Calculated properties

With HSE06, we obtain for polar orthorhombic (Pca21) Hf0.25Zr0.75O2 with Gd on 6.25% of the cation sites and compensating vacancies on 1.56% of the O sites (stress-free, one quasi-random Zr23Hf7Gd2O63 cell, single domain, axis 1 the long one and 3 along the polarization as counted from fluorite) (remark: not checked against measurements) an elastic stiffness coefficient c11 (Voigt notation) of 337 GPa, an elastic stiffness coefficient c22 (Voigt notation) of 386 GPa, an elastic stiffness coefficient c33 (Voigt notation) of 384 GPa, an elastic stiffness coefficient c23 (Voigt notation) of 126 GPa, an elastic stiffness coefficient c13 (Voigt notation) of 102 GPa and an elastic stiffness coefficient c12 (Voigt notation) of 132 GPa.
Calculations on polar orthorhombic (Pca21) HfO2 with Al on 6.25% of the cation sites, Gd on 6.25% of the cation sites and compensating vacancies on 3.12% of the O sites (stress-free, one quasi-random Hf28Al2Gd2O62 cell, single domain, axis 1 the long one and 3 along the polarization as counted from fluorite) with r²SCAN+rVV10 (remark: not checked against measurements; the polar phase is strongly distorted) yield an elastic stiffness coefficient c11 (Voigt notation) of 277 GPa, an elastic stiffness coefficient c22 (Voigt notation) of 409 GPa, an elastic stiffness coefficient c33 (Voigt notation) of 400 GPa, an elastic stiffness coefficient c23 (Voigt notation) of 131 GPa, an elastic stiffness coefficient c13 (Voigt notation) of 84 GPa and an elastic stiffness coefficient c12 (Voigt notation) of 115 GPa.
With PBEsol, we obtain for polar orthorhombic (Pca21) HfO$_2$ with Sc on 3.12% of the cation sites and P on 3.12% of the cation sites (0 GPa, Hf$_{30}$ScPO$_{64}$ quasirandom supercell, single configuration, single domain, 1-axis on the long axis, 3-axis on the polarization vector as defined from cubic fluorite) (remark: not checked against measurements) an elastic stiffness coefficient c11 (Voigt notation) of 347 GPa, an elastic stiffness coefficient c22 (Voigt notation) of 363 GPa, an elastic stiffness coefficient c33 (Voigt notation) of 363 GPa, an elastic stiffness coefficient c23 (Voigt notation) of 129 GPa, an elastic stiffness coefficient c13 (Voigt notation) of 112 GPa and an elastic stiffness coefficient c12 (Voigt notation) of 134 GPa.
With PBEsol, we obtain for polar orthorhombic (Pca21) HfO2 with N on 3.12% of the anion sites and H on 3.12% of the anion sites (stress-free, Hf32O60N2H2 cell, single domain, axis 1 the long one and 3 along the polarization as counted from fluorite) (remark: not checked against measurements) an elastic stiffness coefficient c11 (Voigt notation) of 392 GPa, an elastic stiffness coefficient c22 (Voigt notation) of 393 GPa, an elastic stiffness coefficient c33 (Voigt notation) of 396 GPa, an elastic stiffness coefficient c23 (Voigt notation) of 133 GPa, an elastic stiffness coefficient c13 (Voigt notation) of 121 GPa and an elastic stiffness coefficient c12 (Voigt notation) of 152 GPa.